Calculated properties

crystal & system & functional & remark & shortest distance from the molecule's Mo to an inhibitor's H [Å] & height of the precursor Mo atom above the topmost heavy atom of the undisturbed layer [Å] & Q_Bader(adsorbate) [e] \\
\hline
clean TiN(100) & MoCl5 adsorbed on a full inhibitor layer of p-toluidine (bound by toluidine → C7H8N* + ½ H2; 5.6 per nm²), slab cell with a surface area of 1.78 nm² & r2SCAN+rVV10 & the adsorbed precursor is ionized, so this holds only at about one per cell & 2.70 & 3.1 & -0.68 \\